According to RPBE, tetragonal Cr6 N2 Rh1 Ru1 (P4/mmm) has an electronic density of states near the Fermi level (within about 0.2 eV) of 1.306 states/eV per atom.